Simulation summary

Crystal	Space group	Method	Result
CeOBr2	P63/mmc	r2SCAN+rVV10	formation energy -2.53 eV/atom
LuIrF6	R-3, no. 148	r2SCAN+rVV10	density 7.31 g/cm³; energy above competing phases 82 meV/atom; cohesive energy 5.10 eV/atom
Rb5Nb4VO15	P1, no. 1	r2SCAN meta-GGA	calculated band gap 2.10 eV
Mg7Fe4O8(OH)10	Cm	r2SCAN+rVV10	formation energy -1.95 eV/atom
La2FeO2S2	Pccm, no. 49	r2SCAN meta-GGA	formation energy -2.62 eV/atom
Rb2Au7	P-3m1, no. 164	r2SCAN meta-GGA	volume 22.6 Å³/atom
Rb2MgPdF6	I4/mmm, no. 139	HSE06 hybrid DFT	calculated band gap 3.50 eV
Mg5SeS4	R-3m	r2SCAN+rVV10	magnetic moment 0.00 μB/atom
MnSnO4	I41md, no. 109	r2SCAN+U	density 6.15 g/cm³; energy above competing phases 59 meV/atom
In(OH)2F·H2O	P-1, no. 2	r2SCAN+rVV10	magnetic moment 0.00 μB/atom
TiVGeC	P63mc	r2SCAN meta-GGA	magnetic moment 0.12 μB/atom
GdNi2Ir3	P6/mmm, no. 191	r2SCAN meta-GGA	formation energy -0.43 eV/atom